Cu (Fm-3m), adsorbed atomic H on the (100) surface, unreconstructed, with the step along [011], on the vicinal (9 -1 1) surface with terraces 11.4 Å wide, one H per 7.6 Å of step, with H at the step, bonded to 2 Cu of the step's edge and 1 Cu of the step's foot; DFT-PBEsol; height above the unrelaxed step edge: 0.12 Å; offset from the unrelaxed step edge towards the lower terrace: 1.06 Å; shortest H-Cu distance: 1.70 Å